Calculated properties

crystal & space group & theory & remark & enthalpy of formation [eV/atom] & experiment \\
\hline
hexagonal intermetallic Ti$_{3}$Cd & P6$_{3}$/mmc, No. 194 & PBEsol & - & 0.03 & - \\
tetragonal intermetallic TaPt & P4/mmm, No. 123 & r2SCAN+rVV10 & - & -0.70 & - \\
trigonal ZrWNb$_{2}$N$_{4}$ (zirconium tungsten niobium nitride) & P3m1, No. 156 & MACE-MPA-0 (machine-learned potential) & - & -0.99 & - \\
monoclinic Ge$_{2}$PtS$_{6}$ & C2/m, No. 12 & LDA & doubtful: it includes the strain energy of another functional's geometry & -0.46 & - \\
SnSb4Te7 & P-3m1 & OFR2 & doubtful: it includes the strain energy of another functional's geometry & -0.15 & formation enthalpy -202.4 kJ/mol (298 K, EMF measurements) \\
LuY2Cu & P4/mmm & SevenNet-0 (machine-learned potential) & - & -0.12 & - \\
Cu3InSb2 & I4/mmm & HSE06 & - & 0.12 & - \\
hexagonal MoHfSe2Te2 & #187 & rVV10 & - & -0.47 & - \\
orthorhombic intermetallic NiAl$_{2}$ & Cmmm, No. 65 & r2SCAN & - & -0.35 & - \\
Zr6PtIn & Pm-3 & SCAN+rVV10 & - & -0.54 & - \\
rhombohedral CaZn$_{3}$Se$_{4}$ (calcium zinc selenide) & R3m, No. 160 & PBEsol & - & -0.87 & - \\
A15 V$_{3}$Au & - & MACE-MPA-0 (machine-learned potential) & - & -0.04 & - \\
rhombohedral In$_{2}$Ga$_{2}$SSe$_{3}$ & R3m, No. 160 & optB86b-vdW & doubtful: it includes the strain energy of another functional's geometry & -0.52 & - \\
SrTiSi2O7 & Cmcm & PBEsol & - & -3.03 & - \\
rhombohedral HgCd$_{4}$Se$_{2}$Te$_{3}$ & R3m, No. 160 & r2SCAN & - & -0.54 & - \\
orthorhombic Tl$_{2}$H$_{2}$I$_{3}$Br & Fmm2, No. 42 & rSCAN & doubtful: it includes the strain energy of another functional's geometry & -0.55 & - \\
rhombohedral Mg$_{2}$Hg$_{2}$ZnSe$_{5}$ (magnesium mercury zinc selenide) & R3m, No. 160 & PBEsol & - & -0.68 & - \\
cubic Ba$_{2}$ZrTiSe$_{6}$ (barium zirconium titanium selenide) & Fm-3m, No. 225 & BLYP & - & -1.55 & - \\
tetragonal Y$_{6}$ZnGeN$_{8}$ & P-42m, No. 111 & r2SCAN+D3(BJ) & - & -1.24 & - \\
rhombohedral GaAl$_{3}$P$_{3}$As & R3m, No. 160 & HSE06 & doubtful: it includes the strain energy of another functional's geometry & -0.65 & - \\
La2TeS & R3m & TM & doubtful: it includes the strain energy of another functional's geometry & -1.96 & - \\
orthorhombic Rb$_{2}$ZnSe$_{2}$ (rubidium zinc selenide) & Ibam, No. 72 & MACE-MPA-0+D3(BJ) (machine-learned potential) & - & -1.06 & - \\
trigonal ScAl$_{2}$Si$_{2}$ (scandium aluminum silicide) & P-3m1, No. 164 & RPA@r2SCAN & - & -0.30 & - \\
LaYRhPd & Amm2 & HSE06 & doubtful: it includes the strain energy of another functional's geometry & -0.96 & - \\